First-principles data

formula, space group, case, theory, result
In3 Pd2, P-3m1, ε_biax = -2% in the (10-10) plane, PET-OMAD-S (machine-learned potential), strain-induced change in total energy 8.153 meV atom⁻¹; ⟨σ∥⟩ (tension positive) -3.415 GPa
IrCo5Ni, Cmmm, "+3% biaxial strain in the (100) plane, other dimensions held", MACE-MPA-0 (machine-learned potential), strain-induced change in total energy 28.04 meV atom⁻¹; ⟨σ∥⟩ (tension positive) 11.84 GPa
TiPdAu6, C2/m, +2% uniaxial strain along [100], SevenNet-0 (machine-learned potential), "strain-induced change in total energy 0.957 meV atom⁻¹; σ (uniaxial, tension positive) 0.873 GPa"
Li6UO6 (hexalithium uranate), R-3m, under uniaxial strain of +1% in the [1-100] direction, r2SCAN meta-GGA, "strain-induced change in total energy 0.371 meV atom⁻¹; σ (uniaxial, tension positive) 1.056 GPa"
Mo1 O6 Sr3, P2_1/c, ε_biax = -2% in the (100) plane, CHGNet 0.3.0 (machine-learned potential), strain-induced change in total energy 3.870 meV atom⁻¹; ⟨σ∥⟩ (tension positive) -1.922 GPa
Al4 As4 B3 P3, R3m, under uniaxial strain of +1.5% in the [0001] direction, DFT (PBEsol), "strain-induced change in total energy 2.602 meV atom⁻¹; σ (uniaxial, tension positive) 3.130 GPa"
NiGe (nickel germanide), P2_13, "under uniaxial strain of +2% in the [111] direction, other dimensions fixed", PET-MAD-S 1.6 (machine-learned potential), "strain-induced change in total energy 2.159 meV atom⁻¹; σ (uniaxial, tension positive) 2.695 GPa"
ordered Ga0.75Al0.25P0.5As0.5, Fmm2, ε_biax = +1% in the (100) plane, r2SCAN meta-GGA, strain-induced change in total energy 2.260 meV atom⁻¹; ⟨σ∥⟩ (tension positive) 1.751 GPa